At the DFT (r2SCAN) level, Ga<sub>4</sub>Au<sub>3</sub>Ca<sub>2</sub>Sb [#115] shows an EFG tensor eigenvalue V<sub>zz</sub> for Ca of 1.80 ×10²¹ V/m², an asymmetry parameter of the electric field gradient at Ca of 0.29, a Ca NQCC (absolute value) of 1.77 MHz, a highest NQR transition frequency for Ca of 0.377 MHz, an EFG tensor eigenvalue V<sub>zz</sub> for Sb of -20.0 ×10²¹ V/m² and an asymmetry parameter of the electric field gradient at Sb of 0.00.

At the r²SCAN+U level, TlFeSe<sub>2</sub>O<sub>8</sub> [#148] shows an EFG tensor eigenvalue V<sub>zz</sub> for Tl of 9.00 ×10²¹ V/m², an asymmetry parameter of the electric field gradient at Tl of 0.00, an EFG tensor eigenvalue V<sub>zz</sub> for Fe of -0.72 ×10²¹ V/m², an asymmetry parameter of the electric field gradient at Fe of 0.02, an EFG tensor eigenvalue V<sub>zz</sub> for Se of -6.05 ×10²¹ V/m² and an asymmetry parameter of the electric field gradient at Se of 0.00.